Calculated properties

fully Cl-covered Si(111) (one terminal Cl per top Si), surface Si atom (bonded to 3 Si, and to F of the adsorbate; 2.1 Å below the adsorbate-free surface's top heavy atom) beside reacted ClF3 (split into Cl (on Si), 2 × F (on Si) and Cl2FSi (with Cl2Si from the slab, with no bond to the surface)), areal coverage of 0.87 per square nanometer
functional: r2SCAN+rVV10
remark: other products may be lower
shortest Si-Si bond distance: 2.32 Å
largest bond length d(Si–Si): 2.35 Å
Si–F(ads) bond length: 1.60 Å